First-principles data

Formula	System	Theory	Remark	Result
non-crystalline InGaZnO₄	O atom (bonded to 2 Ga and 1 Zn; 2.94 Å from the defect) at an O vacancy (charge 0; the missing O was bonded to 1 Ga and 2 Zn; nearest metals Zn at 1.6 Å, Ga at 1.7 Å, Zn at 1.8 Å, Zn at 2.7 Å and Zn at 3.3 Å)	HSE06 on r2SCAN geometries	such values missed their lab check; a learned potential made the glass	nuclear quadrupole coupling constant C_Q of ¹⁷O 4.74 MHz
methylated a-SiO₂ representing SiOCH, with surface densities of 2.8 nm⁻² for Si-CH₃ and 1.4 nm⁻² for OH	butylphosphonic acid adsorbed, 1.45 nm² cell	optB88-vdW//r2SCAN+rVV10	not checked against measurements; one patch of a glass that a learned potential made; the slab may have a lower form	ΔE_ads for the molecularly adsorbed state (negative = stable) -1.42 eV